- Nb$_3$Se$_4$ in P6$_3$/m, evaluated at temperature T = 300 K: r²SCAN median speed of the phonons responsible for heat conduction along the easiest heat-flow direction 1.9 km s⁻¹, median relaxation time of heat-carrying phonons along the highest-κ direction 13 ps
- SrTiO3 in P21/m, at 600 K: r²SCAN median speed of the phonons responsible for heat conduction along the easiest heat-flow direction 2.8 km s⁻¹, median relaxation time of heat-carrying phonons along the highest-κ direction 1.6 ps